Relaxed structures from a DFT study of the aqueous equilibrium [B(H2PO4)(OH)2(H2O)] + H3PO4 ⇌ [B(H2PO4)2(OH)(H2O)] + H2O; ligand, in any protonation state: phosphate

They can include metastable forms and fragments. Learned potentials proposed many of the starting structures.

A dissolved species (1 B, 7 H, 10 O and 2 P atoms, singlet), relaxed in B3LYP-D4 in a continuum of water:
20
pbc="F F F"
B 0.607 -0.654 0.508
O -0.083 0.459 1.172
P 0.079 1.975 0.789
O -0.361 2.815 2.047
O -1.046 2.334 -0.227
O 1.479 2.238 0.343
O 0.302 -0.705 -0.937
P -1.126 -0.929 -1.526
O -1.964 0.298 -1.54
O -0.951 -1.432 -3.004
O -1.75 -2.123 -0.703
O 0.328 -1.907 1.092
O 2.115 -0.278 0.589
H 2.204 0.714 0.42
H 0.278 -1.882 2.059
H -0.499 -2.289 -3.116
H 0.324 2.915 2.732
H 2.701 -0.764 -0.021
H -1.205 -2.347 0.094
H -1.43 1.561 -0.769

A dissolved species (1 B, 5 H, 9 O and 2 P atoms, singlet), relaxed in B3LYP-D4 in a continuum of water:
17
pbc="F F F"
B 1.451 0.33 0.563
O 1.272 0.033 -0.777
P 0.063 -0.119 -1.794
O -0.901 0.996 -1.675
O 0.717 -0.16 -3.21
O -0.521 -1.552 -1.554
O 0.406 0.448 1.462
P -1.148 0.122 1.489
O -1.416 -1.222 0.924
O -1.865 1.316 0.782
O -1.582 0.352 2.973
O 2.69 0.523 1.054
H 3.396 0.452 0.392
H -1.337 -0.349 3.604
H -0.931 -1.628 -0.641
H -1.632 1.348 -0.194
H 1.337 -0.89 -3.396

A dissolved species (1 B, 7 H, 10 O and 2 P atoms, singlet), relaxed in B3LYP-D4 in a continuum of water:
20
pbc="F F F"
B -0.327 0.899 -0.443
O 0.39 0.765 0.839
P -0.174 0.021 2.101
O -1.653 0.173 2.18
O 0.364 -1.445 2.053
O 0.493 0.672 3.37
O -0.607 -0.418 -1.041
P 0.489 -1.446 -1.458
O 1.04 -2.233 -0.325
O 1.576 -0.62 -2.252
O -0.169 -2.44 -2.481
O -1.76 1.426 -0.114
O 0.351 1.727 -1.357
H 1.445 0.498 3.489
H 0.635 -1.797 1.137
H 1.443 0.356 -2.168
H -0.51 -2.047 -3.306
H -1.819 2.399 -0.069
H -2.034 1.051 0.783
H 0.827 2.459 -0.937

A dissolved species (1 B, 7 H, 10 O and 2 P atoms, singlet), relaxed in B3LYP-D4 in a continuum of water:
20
pbc="F F F"
B -0.427 -0.74 -0.674
O -0.754 -0.594 0.758
P -1.469 0.647 1.379
O -2.702 0.951 0.449
O -0.551 1.8 1.586
O -2.154 0.163 2.711
O 0.528 0.279 -1.127
P 1.959 0.499 -0.515
O 1.839 1.573 0.608
O 2.546 -0.811 -0.11
O 2.803 1.277 -1.595
O -1.616 -0.761 -1.431
O 0.363 -2.08 -0.769
H -1.617 0.273 3.516
H 0.915 1.695 1.02
H 3.172 0.723 -2.307
H -1.476 -0.616 -2.378
H -2.65 0.456 -0.407
H -0.019 -2.823 -0.264
H 1.307 -1.913 -0.452

A dissolved species with 12 outer waters (1 B, 31 H, 22 O and 2 P atoms, singlet), relaxed in B3LYP-D4 in a continuum of water:
56
pbc="F F F"
B -0.879 -0.079 -0.997
O -0.293 -0.163 0.371
P -1.013 -0.694 1.663
O -2.484 -0.452 1.588
O -0.624 -2.218 1.787
O -0.368 0.025 2.876
O -1.2 -1.43 -1.498
P -0.137 -2.559 -1.703
O 0.147 -3.324 -0.45
O 1.154 -1.832 -2.262
O -0.666 -3.504 -2.812
O -2.201 0.651 -0.914
O 0.028 0.567 -1.877
H 0.664 -0.153 3.078
H -0.354 -2.676 0.921
H 1.047 -0.842 -2.242
H -0.845 -3.046 -3.729
H -2.08 1.719 -0.923
H -2.671 0.391 -0.084
H 0.422 1.391 -1.48
O 0.347 2.81 1.954
H -0.544 3.225 1.903
H 0.17 1.919 2.305
O 2.738 -3.037 0.62
H 1.883 -3.216 0.173
H 2.527 -3.166 1.568
O 1.036 2.781 -0.721
H 0.847 2.745 0.249
H 1.993 2.554 -0.807
O 2.57 -0.295 0.595
H 1.618 -0.186 0.403
H 2.721 -1.271 0.519
O -1.859 3.11 -0.944
H -0.895 3.211 -1.067
H -2.036 3.426 -0.017
O 2.058 -0.368 3.288
H 2.395 -0.264 2.362
H 2.089 -1.341 3.444
O -1.121 -2.317 -5.008
H -0.47 -2.56 -5.685
H -0.982 -1.343 -4.844
O -0.818 0.326 -4.499
H -0.482 0.482 -3.584
H -0.176 0.758 -5.082
O -2.249 3.751 1.638
H -2.818 3.058 2.072
H -2.591 4.61 1.928
O 3.622 1.791 -0.833
H 3.875 1.518 -1.728
H 3.348 0.959 -0.376
O -3.688 1.738 2.7
H -3.6 1.673 3.663
H -3.25 0.926 2.347
O 1.685 -3.081 3.254
H 0.767 -2.948 2.945
H 1.641 -3.75 3.955
